* Si₃PON₅ (Pc): derived from first-order quasi-harmonic phonons in HSE06 (with r²SCAN's k-mesh correction) thermoelastic relaxation strength at 300 K by HSE06 0.07 parts per thousand
* Mg₄B₆O₁₃ (I4̄3m): derived from first-order quasi-harmonic phonons in HSE06 (with r²SCAN's k-mesh correction) thermoelastic relaxation strength at 300 K by HSE06 1.82 parts per thousand
* Ba2Sc2O5 (Pbam): derived from first-order quasi-harmonic phonons in HSE06 (with r²SCAN's k-mesh correction) thermoelastic relaxation strength at 300 K by HSE06 16.21 parts per thousand
* ZnBeSiO₄ (R3): derived from first-order quasi-harmonic phonons in HSE06 (with r²SCAN's k-mesh correction) thermoelastic relaxation strength at 300 K by HSE06 1.20 parts per thousand